formula, space group, theory, remark, ΔE_mix vs. R-3m Ge and R-3m As [meV atom⁻¹]
GeAs5, C2/m, DFT (PBEsol), doubtful: the cell and its end members may not have kept one structure, -18.93
Ge₅As, C2/m, r2SCAN meta-GGA, doubtful: the cell and its end members may not have kept one structure, -22.42